Simulation summary

Q: What does MEAM (force field) give for Fe7Al (#139) (biaxially strained by +3.6% in the (001) plane)?
A: The strain-induced change in total energy is 20.35 meV per atom and the mean in-plane normal stress in the tension-positive convention is 7.431 GPa.

Q: What does PET-OMAD-S (machine-learned potential) give for ferroelectric LiTaO3 (uniaxially strained by +2% along [1-100])?
A: The strain-induced change in total energy is 2.475 meV per atom and the longitudinal stress in uniaxial tension (+) or compression (−) is 3.736 GPa.